Simulation summary

[VASP (PBEsol)] 4H-SiC crystal grown in hydrogen (10^−1 bar, 1800 °C, anion share 1) with Al incorporated at 10^18.9 cm⁻³ (remark: hydrogen from H2 or its compound with the anion, whichever gives it the lower chemical potential): log₁₀ of the hole density in cm⁻³ = 18.16, log10 of the compensating charge concentration in cm⁻³ = 13.77, base-10 logarithm of the equilibrium solubility in cm⁻³ = 20.32, supersaturation in energy terms = -1.02 eV
[VASP (PBEsol with hybrid band edges)] SnSe grown in a hydrogen ambient (10^0 bar, 520 °C, anion share 1) with Na at a doping level of 10^19.77 cm⁻³: log₁₀ of the hole density in cm⁻³ = 19.78, log10 of the compensating charge concentration in cm⁻³ = 15.75, supersaturation in energy terms = -0.124 eV
[VASP (PBEsol)] GaAs, doped with 10^19.7 cm⁻³ Be, grown at 900 °C with anion share 0.7 and 10^−1 bar of hydrogen, annealed at 400 °C: log₁₀ of the hole density in cm⁻³ = 19.70, supersaturation in energy terms = -0.720 eV
[our DFT code (r2SCAN)] SnS (dopant: Li, doping density: 10^19.3/cm³, growth: 625 °C at anion share 0.7): log₁₀ of the hole density in cm⁻³ = 20.15, log10 of the compensating charge concentration in cm⁻³ = 14.85, base-10 logarithm of the equilibrium solubility in cm⁻³ = 20.60, supersaturation in energy terms = -0.380 eV